Q: What does r²SCAN+rVV10 give for a ferroelectric Pca2_1 Hf0.5Zr0.5O2(001) film sandwiched between O-terminated IrO2(100) electrodes under short-circuit conditions (8 cation planes thick, ordered alloy, rutile IrO2 strained to fit the film, abrupt single-domain model, polarization counted from cubic fluorite, with 1 O added for each outermost cation at its top interface, polarized toward the top interface, planes counted from the interface that the polarization points away from) (remark: not checked against measurements)?
A: The local cation–anion polar displacement normal to the interface at cation plane 2 is 0.32 angstrom, the local cation–anion polar displacement normal to the interface at cation plane 3 is 0.34 angstrom, the local cation–anion polar displacement normal to the interface at cation plane 4 is 0.34 angstrom, the local cation–anion polar displacement normal to the interface at cation plane 5 is 0.35 angstrom, the local cation–anion polar displacement normal to the interface at cation plane 6 is 0.37 angstrom and the local cation–anion polar displacement normal to the interface at cation plane 7 is 0.39 angstrom.

Task: estimate the r²SCAN+rVV10 result for a ferroelectric Pca2_1 Hf0.5Zr0.5O2(001) film sandwiched between Nb-terminated NbN(111) electrodes under short-circuit conditions (8 cation planes thick, ordered alloy, rock-salt NbN strained to fit the film, abrupt single-domain model, polarization counted from cubic fluorite, polarized from bottom to top, with one O moved from the film's outermost layer into the electrode at the bottom interface, one per 79 Å², neutral cell, planes counted from the interface that the polarization points away from) (remark: not checked against measurements; an electrode reconstructed; the defect may be spread over several sites).
Answer: local cation–anion polar displacement normal to the interface at cation plane 2 0.25 angstrom, local cation–anion polar displacement normal to the interface at cation plane 3 0.26 angstrom, local cation–anion polar displacement normal to the interface at cation plane 4 0.26 angstrom, local cation–anion polar displacement normal to the interface at cation plane 5 0.26 angstrom, local cation–anion polar displacement normal to the interface at cation plane 6 0.26 angstrom and local cation–anion polar displacement normal to the interface at cation plane 7 0.25 angstrom

Task: estimate the r²SCAN+rVV10 result for a shorted capacitor of polar (Pca21) Hf0.5Zr0.5O2 (001) between Ag(111) electrodes (8 cation planes thick, ordered alloy, fcc Ag strained to fit the film, abrupt single-domain model, polarization counted from cubic fluorite, polarized from bottom to top, with one O moved from the film's outermost layer into the electrode at the top interface, one per 79 Å², neutral cell, planes counted from the interface that the polarization points away from) (remark: not checked against measurements).
Answer: local cation–anion polar displacement normal to the interface at cation plane 2 0.31 angstrom, local cation–anion polar displacement normal to the interface at cation plane 3 0.32 angstrom, local cation–anion polar displacement normal to the interface at cation plane 4 0.31 angstrom, local cation–anion polar displacement normal to the interface at cation plane 5 0.32 angstrom, local cation–anion polar displacement normal to the interface at cation plane 6 0.33 angstrom and local cation–anion polar displacement normal to the interface at cation plane 7 0.34 angstrom

Task: estimate the r²SCAN+rVV10 result for a ferroelectric Pca2_1 Hf0.5Zr0.5O2(001) film sandwiched between Ti-terminated TiN(111) electrodes under short-circuit conditions (8 cation planes thick, ordered alloy, rock-salt TiN strained to fit the film, abrupt single-domain model, polarization counted from cubic fluorite, with Ta in place of the metal of the electrode's first plane at its top interface, polarized away from the top interface, planes counted from the interface that the polarization points away from) (remark: not checked against measurements; the film became distorted at an interface).
Answer: local cation–anion polar displacement normal to the interface at cation plane 2 0.24 angstrom, local cation–anion polar displacement normal to the interface at cation plane 3 0.26 angstrom, local cation–anion polar displacement normal to the interface at cation plane 4 0.26 angstrom, local cation–anion polar displacement normal to the interface at cation plane 5 0.26 angstrom, local cation–anion polar displacement normal to the interface at cation plane 6 0.26 angstrom and local cation–anion polar displacement normal to the interface at cation plane 7 0.17 angstrom